DFT results

non-crystalline SiO$_{2}$, reaction Si-O + HF → Si-F + H-O of one molecule with one Si-O bond, at one 1.65 Å bond picked for a low product, with the attacked Si bonded to 4 O, and the leaving O to 2 Si at an angle of 157° to the bond by transition-state theory on r²SCAN+rVV10 (remark: not checked against measurements; a learned potential made the glass; no tunnelling or back reaction) -> log10 prefactor (s⁻¹, incl. ZPE term, 25 °C) 13.4, lg k at 400 °C (rate constant k in s⁻¹, reactant molecule already beside the bond) 6.1, common logarithm of the rate per bond in s⁻¹ at sorption equilibrium with 1 bar of gas at 400 °C 1.1, log10 prefactor (s⁻¹, incl. ZPE term, 400 °C) 12.6, lg k at 900 °C (rate constant k in s⁻¹, reactant molecule already beside the bond) 8.6, common logarithm of the rate per bond in s⁻¹ at sorption equilibrium with 1 bar of gas at 900 °C 3.0
an adlayer of atomic Cl on Hf/N-terminated HfN(100), 1.03 nm² cell by rev-vdW-DF2 (remark: the program warned about an electronic state) -> work function Φ at 8.8 nm⁻² 5.87 eV, layer-averaged Bader charge of the adsorbates at a surface density of 8.8 nm⁻² -0.57 e, work function Φ at 9.7 nm⁻² 6.18 eV, layer-averaged Bader charge of the adsorbates at a surface density of 9.7 nm⁻² -0.53 e, work function Φ at 10.7 nm⁻² 5.88 eV, layer-averaged Bader charge of the adsorbates at a surface density of 10.7 nm⁻² -0.55 e
amorphous indium gallium zinc oxide with an atomic ratio of In:Ga:Zn = 4:2:3, O atom (bonded to 1 In, 1 Ga and 1 Zn; 3.87 Å from the defect) at an O vacancy holding one H (charge +1; as H on metal; the missing O was bonded to 2 In and 2 Zn; nearest metals Zn at 1.8 Å, Zn at 1.9 Å, In at 2.0 Å, In at 2.6 Å and In at 3.7 Å) by r²SCAN (remark: not checked against measurements; a learned potential made the glass; without the cell's charged background, about 0.2 eV higher per unit of positive charge; with the core hole its sign may differ) -> O 1s XPS binding energy shift (initial-state approximation) referenced to the mean of all O sites in the defect-free film -0.46 eV, change in the atom's initial-state O 1s binding energy on introducing the defect 0.02 eV
the reaction MoO2I2* + AlH3* → AlH3I* + MoO2I* on Mo(110) by rev-vdW-DF2 (remark: this method puts whole depositions too far uphill; a bond is so stretched that an adsorbate may be little more than its pieces) -> reaction energy with each species adsorbed separately 0.39 eV
TiC [Fm$\bar{3}$m, #225], ruthenium replacing titanium by r²SCAN -> net Bader charge of ruthenium 0.82 e, Ru site moment, m(Ru) 0.0 μ_B, defect relaxation volume -1.5 Å^3, shortest Ru-C interatomic distance 2.18 Å
gaseous PhCOOH⁻, doublet, anion of: benzoic acid by ωB97X-D3(BJ) -> smallest carbon-oxygen bond distance 1.251 Å, longest C–O bond distance 1.407 Å, bond distance d(O–H) 0.967 Å, minimum bond length d$_{min}$(C–C) 1.381 Å, longest C–C bond distance 1.444 Å, smallest carbon-hydrogen bond distance 1.093 Å
gas-phase dissociation Ge(O)Me⁺ → GeO + CH3⁺ by ωB97M-V//ωB97X-D3(BJ) (remark: not checked against measurements) -> fragmentation energy at 0 K 2.21 eV
H penetration into CoSi(100) (Co/Si termination), the most weakly bound atom of an adsorbed layer of 10.3 H atoms/nm² (8 per cell), with the others left on the surface, from its most stable site on the surface to that up to 2.15 Å deep, no tunneling by BEEF-vdW + harmonic transition-state theory on rescaled rev-vdW-DF2 geometries and vibrations (remark: not checked against measurements; metastable, as a structure with two adatoms bonded lies lower; rough, as the saddle is mainly a motion of other atoms) -> base-10 logarithm of the rate constant in s⁻¹ at 200 °C 2.6, base-10 logarithm of the rate constant in s⁻¹ at 300 °C 4.4, base-10 logarithm of the rate constant in s⁻¹ at 400 °C 5.6
zinc-blende ZnSe [F-43m], Fe on Zn's site by HSE (remark: this method missed its lab check on levels) -> zero-phonon line for electron capture in charge state +1 2.12 eV, reorganization energy for electron capture by the q = +1 defect 0.25 eV, average vibrational quantum for electron capture by a centre of charge +1 25 meV, lower bound on the electron–phonon coupling strength (Huang–Rhys S) for electron capture at defect charge +1 9.8, classical activation energy for non-radiative electron capture by a centre of charge +1 3.51 eV, PL peak position for radiative electron capture by the +1 charge state 1.87 eV
second transition state in the aqueous cleavage of the Si-O bond of SiH(OH)2-OSiH3 (a cluster model of hydrogen silsesquioxane) by HF with H3O⁺, 3 further explicit waters, etchant at 1 mol/L, its parts already together, associative path; at this point: H transfer by ωB97M-V/SMD//B3LYP-D4 -> Wiberg index of the scissile Si–O bond to the leaving group 0.45, q$_{IAO}$(central Si) 1.67 e, charge of the departing O atom in the intrinsic atomic orbital basis -0.94 e
the aqueous cleavage of the Si-O bond of Si(C3H7)(OH)2-OSiH3 (a cluster model of a low-k film or a silane's monolayer) by acid hydrolysis with H3O⁺, 3 further explicit waters, etchant at 1 mol/L, associative path by ωB97M-V/SMD//B3LYP-D4 (remark: this method missed its lab check; the change with temperature is unreliable; probably too high, as the hydronium must stay beside the bond) -> free energy of activation ΔG$_{act}$ (80 °C, max. rise from reactants or any prior minimum) 100.7 kJ mol⁻¹, log₁₀(k$_{TST}$/s⁻¹) per bond (80 °C, [etchant] = 1 M) -2.0, free energy of activation ΔG$_{act}$ (160 °C, max. rise from reactants or any prior minimum) 117.0 kJ mol⁻¹, log₁₀(k$_{TST}$/s⁻¹) per bond (160 °C, [etchant] = 1 M) -1.2
first transition state in the aqueous cleavage of the Si-N bond of Si(OH)2-NH in the ring Si(OH)2NH(SiH2NH) (a cluster model of silicon nitride) by water, 3 further explicit waters, in pure water, associative path; at this point: Si-O forms by ωB97M-V/SMD//B3LYP-D4 -> Wiberg index of the scissile Si–N bond to the leaving group 0.43, q$_{IAO}$(central Si) 1.78 e, charge of the departing N atom in the intrinsic atomic orbital basis -0.96 e, bond order (Wiberg) of the nascent Si–O bond 0.19
wurtzite AlN [P63mc], C on N's site next to O on N's site, charge 0 by r²SCAN (remark: such values missed their lab check) -> N 1s XPS binding energy shift from the pristine host (initial-state approximation, one atom 3.4 Å away from the defect center) 0.21 eV, N 1s XPS binding energy shift from the pristine host (initial-state approximation, one atom 3.8 Å away from the defect center) 0.21 eV, initial-state N 1s core-level shift (CLS) in binding energy vs. pristine bulk, mean over 2 atoms 4.1 Å from the defect centre 0.20 eV, initial-state N 1s core-level shift (CLS) in binding energy vs. pristine bulk, mean over 2 atoms 4.4 Å from the defect centre 0.23 eV, initial-state N 1s core-level shift (CLS) in binding energy vs. pristine bulk, mean over 2 atoms 4.5 Å from the defect centre -0.23 eV
hexagonal La2O3 [P-3m1], F migration by the vacancy mechanism, path: the lowest for long-range travel within one plane, on O's site, paired with a vacancy of O, charge +3 by HSE (remark: the pair may not be bound; not checked against measurements) -> barrier height for migration 0.65 eV
MoSi$_{2}$ [I4/mmm, #139], silver diffusion by exchange with a vacancy, on Si's site, paired with a vacancy of Si by RPBE on r²SCAN geometries (remark: not checked against measurements; may not be converged with the cell's size) -> solute–vacancy binding energy (positive = attractive) -0.27 eV
loss of one O atom from adsorbed CO$_{2}$ to the Al/Co-terminated CoAl(110) surface, leaving CO* and O* by harmonic transition-state theory on rev-vdW-DF2 (remark: this method missed its lab check on barriers) -> log10 of the forward rate coefficient in s⁻¹ at 200 °C 11.2, log10 of the forward rate coefficient in s⁻¹ at 300 °C 11.6, log10 of the forward rate coefficient in s⁻¹ at 400 °C 11.9, log10 of the reverse rate constant in s⁻¹ at 300 °C, per site at unit coverages -1.5, log10 of the reaction probability per incident gas molecule at 300 °C 0.0